N2H4* → NH2NH* + H* on Ir(111) precovered with 2.9 CH2CHCH2/nm² (slab cell with a surface area of 1.03 nm²) was studied in harmonic transition-state theory on RPBE//rev-vdW-DF2, where its log10(k_f/s⁻¹) at 200 °C equals 4.8, its log10(k_f/s⁻¹) at 300 °C equals 6.1 and its log10(k_f/s⁻¹) at 400 °C equals 7.0.
Within harmonic transition-state theory on optB88-vdW//rev-vdW-DF2, the reaction Hf(cyclo[CCHCHCHCH])Cp(NH)Cl* → HfCp(NH)Cl* + cyclo[CCHCHCHCH]* on Hf/N-terminated HfN(100) (remark: the same calculation in rev-vdW-DF2 missed its lab check on barriers; DFT didn't follow the whole path) is found to have a log10(k_f/s⁻¹) at 200 °C of 2.3, a log10(k_f/s⁻¹) at 300 °C of 4.0, a log10(k_f/s⁻¹) at 400 °C of 5.2 and a log₁₀(k_−1/s⁻¹), reverse step, per site with θ = 1 for each reacting adsorbate, T = 300 °C of 6.3.
zinc-blende-type BeO alloyed with Mg at a cation fraction of 16.7% (0 GPa, Be40Mg8O48 quasirandom supercell, single configuration) was studied in r²SCAN+rVV10, where its effective coordination number around Be equals 4.0, its average length of bonds to Be equals 1.661 angstrom, its effective coordination number around Mg equals 4.0, its average length of bonds to Mg equals 1.893 angstrom, its effective coordination number around O equals 3.7 and its average length of bonds to O equals 1.676 angstrom.
A random distribution of Al on the Si sublattice of TiSi2 in Fddd (c = 2.9/100 per lattice site, or 4% relative to Si sites only, static ions, directional average) was studied in PBEsol + Kubo-Greenwood (remark: the extrapolation to zero broadening is over 20% unsure; may be somewhat high, as the method gives the perfect crystal a resistivity too), where its electrical resistivity in the T → 0 limit equals 8.9 μΩ-cm and its residual resistivity per unit defect concentration equals 3.1 μΩ cm per % of sites.
In substituting for Cd at the I2 intrinsic stacking fault on (0001) in CdSe in P6_3mc (q = +1, with respect to the same defect in the bulk on the polar fault's low-energy side) was studied in HSE06 on r²SCAN geometries (VASP) (remark: not checked against measurements; uncertain by about 0.01 eV from the potential step across the fault), where its segregation energy in a cubic-stacked layer 0.4 Å from the fault centre towards the cation face equals 0.026 eV and its relative energy of the site in a cubic-stacked layer 3.1 Å from the fault centre towards the anion-terminated face equals -0.001 eV.
An In atom (bonded to 6 O at 2.12 to 2.61 Å) in amorphous In-Ga-Zn oxide (In:Ga:Zn = 1:2:1) (defect-free, quenched sample 7) was studied in LAK on r²SCAN geometries (remark: such values missed their lab check, which had only other elements; a learned potential made the glass), where its ¹¹⁵In NQCC (C_Q) equals 308 MHz.
Within HSE06 on r²SCAN+rVV10 geometries, layered hexagonal (held flat) AlN with Mg on 8.33% of the cation sites and Ti on 8.33% of the cation sites (clamped to the wurtzite phase's (0001) plane at -2% biaxial strain, one quasi-random Al40Mg4Ti4N48 cell) (remark: not checked against measurements) is found to have an energy of the highest occupied state measured from the wurtzite film's, with the anions as the common reference of 1.32 eV and a lowest unoccupied eigenvalue with the wurtzite film's set to zero (anion alignment) of 0.33 eV.
Within ωB97M-V/C-PCM//B3LYP-D4, the reaction of HF with Al(OH)2(H2O)–PH2 (model compound for AlP) that cleaves the Al–P linkage in aqueous solution (explicit solvation by 3 further H2O, 1 mol dm⁻³ etchant, mechanism in which the metal first coordinates the new ligand) (remark: this method missed its lab check; the change with temperature is unreliable; the metal has fewer neighbors than in many solids, so may react far more easily than its film; the metal may hold too few waters; ωB97M-V's barriers on metals are below measured ones) is found to have a log10 of the per-bond transition state theory rate in s⁻¹ at 80 °C in 1 M etchant of 6.6.